DFT results

[r²SCAN] calcium neodymium aluminum oxide (CaNdAl₃O₇) in Cmm2: G = 61 GPa, elastic modulus = 157 GPa
[r²SCAN+rVV10] bismuth gallium telluride (BiGaTe) in Pnma: G = 19 GPa, elastic modulus = 47 GPa
[GGA-PBEsol] orthorhombic WP: G = 131 GPa, elastic modulus = 334 GPa
[r²SCAN] barium iridium oxide (Ba₄Ir₂O₉) in P-3m1: G = 51 GPa, elastic modulus = 129 GPa
[r²SCAN] orthorhombic TbMnO₃: G = 81 GPa, elastic modulus = 209 GPa
[r²SCAN] ZrPtSi in Pnma: G = 109 GPa, elastic modulus = 275 GPa
[r²SCAN] barium calcium uranium oxide (Ba₂CaUO₆) in P2₁/c: G = 45 GPa, elastic modulus = 119 GPa
[r²SCAN] intermetallic Sr₂Rh₂Cu₁₅ in R-3m: G = 50 GPa, elastic modulus = 129 GPa
[r²SCAN] Sc₅SbTe₄ in R-3m: G = 39 GPa, elastic modulus = 98 GPa
[r²SCAN+rVV10] neodymium gallium telluride (Nd₄GaTe₃) in P2/c: G = 34 GPa, elastic modulus = 86 GPa
[r²SCAN+rVV10] Bi₄As₂S₃ in P-3m1: G = 28 GPa, elastic modulus = 70 GPa
[r²SCAN+rVV10] Ta2S3 in P21/m: G = 56 GPa, elastic modulus = 144 GPa
[r²SCAN] Th3PN3 in R-3: G = 52 GPa, elastic modulus = 134 GPa
[r²SCAN] Cd2HfO4 in C2/m: G = 35 GPa, elastic modulus = 94 GPa
[r²SCAN+U] SrMgNi(PO₄)₂ in P-1: G = 45 GPa, elastic modulus = 114 GPa
[r²SCAN+rVV10] Th₄SbTe₃ in P4/mmm: G = 56 GPa, elastic modulus = 138 GPa